Simulation summary

Task: estimate the PBEsol+DMFT result for half-Heusler NiTiGe (space group No. 216).
Answer: largest lasting moment of a d shell in the paramagnet 0.015 μB and largest instantaneous moment of a d shell 1.606 μB

Q: What does PBEsol+DMFT give for molybdenum diarsenide (space group No. 194)?
A: The largest lasting moment of a d shell in the paramagnet is 0.030 μB, the largest instantaneous moment of a d shell is 1.751 μB and the mass enhancement of the quasiparticles is 1.085.

Q: What does PBEsol+DMFT give for V2Zr (space group No. 139)?
A: The largest lasting moment of a d shell in the paramagnet is 0.340 μB, the largest instantaneous moment of a d shell is 1.950 μB and the mass enhancement of the quasiparticles is 1.304.

Q: What does PBEsol+DMFT give for cobalt dioxide (space group No. 166)?
A: The largest lasting moment of a d shell in the paramagnet is 0.629 μB, the largest instantaneous moment of a d shell is 1.551 μB and the mass enhancement of the quasiparticles is 1.842.

Q: What does PBEsol+DMFT give for ZrMoS4 (space group Pmmn)?
A: The largest lasting moment of a d shell in the paramagnet is 0.332 μB, the largest instantaneous moment of a d shell is 1.776 μB and the mass enhancement of the quasiparticles is 1.151.

Q: What does PBEsol+DMFT give for Au5RhCr2 (space group No. 139)?
A: The largest lasting moment of a d shell in the paramagnet is 4.364 μB and the largest instantaneous moment of a d shell is 4.445 μB.

Task: estimate the PBEsol+DMFT result for Al2InMn (space group No. 139).
Answer: largest lasting moment of a d shell in the paramagnet 2.149 μB and largest instantaneous moment of a d shell 2.700 μB

Task: estimate the PBEsol+DMFT result for PtTi3N (space group No. 221).
Answer: largest lasting moment of a d shell in the paramagnet 0.136 μB, largest instantaneous moment of a d shell 1.558 μB and mass enhancement of the quasiparticles 1.214

Task: estimate the PBEsol+DMFT result for rock salt niobium carbide (space group No. 225) (shear strain of +1.8% between the [110] and [001] directions).
Answer: largest lasting moment of a d shell in the paramagnet 0.031 μB, largest instantaneous moment of a d shell 1.654 μB and mass enhancement of the quasiparticles 1.058

Q: What does PBEsol+DMFT give for AlCo2Si2 (space group No. 164)?
A: The largest lasting moment of a d shell in the paramagnet is 0.000 μB, the largest instantaneous moment of a d shell is 1.284 μB and the mass enhancement of the quasiparticles is 1.184.

Task: estimate the PBEsol+DMFT result for VHf3N (space group No. 221).
Answer: largest lasting moment of a d shell in the paramagnet 1.110 μB, largest instantaneous moment of a d shell 2.240 μB and mass enhancement of the quasiparticles 1.690

Q: What does PBEsol+DMFT give for ZnRhIrTa (space group No. 119) (-0.75% [001] uniaxial strain)?
A: The largest lasting moment of a d shell in the paramagnet is 0.000 μB, the largest instantaneous moment of a d shell is 1.187 μB and the mass enhancement of the quasiparticles is 1.030.

Task: estimate the PBEsol+DMFT result for CdMn2TiO6 (space group R3).
Answer: largest lasting moment of a d shell in the paramagnet 4.786 μB and largest instantaneous moment of a d shell 4.809 μB

Task: estimate the PBEsol+DMFT result for ZrMoHfCN2 (space group No. 63).
Answer: largest lasting moment of a d shell in the paramagnet 0.530 μB, largest instantaneous moment of a d shell 1.786 μB and mass enhancement of the quasiparticles 1.383

Q: What does PBEsol+DMFT give for AgCo2Ti3 (space group No. 123)?
A: The largest lasting moment of a d shell in the paramagnet is 0.459 μB, the largest instantaneous moment of a d shell is 1.683 μB and the mass enhancement of the quasiparticles is 1.554.

Task: estimate the PBEsol+DMFT result for In2Au3AgPd6 (space group No. 8).
Answer: largest lasting moment of a d shell in the paramagnet 0.011 μB, largest instantaneous moment of a d shell 0.651 μB and mass enhancement of the quasiparticles 1.017